{"compound": "Mg3Ge2", "space_group": "P43212", "system": "(100) surface, 10.6 Å film", "method": "DFT-PBEsol", "surface energy γ [J m⁻²]": 0.7}
{"compound": "Sn₃Se₄", "space_group": "C2/m", "method": "DFT-PBEsol", "remark": "without LO-TO splitting", "maximum zone-center phonon frequency (no LO-TO splitting) [cm⁻¹]": 189}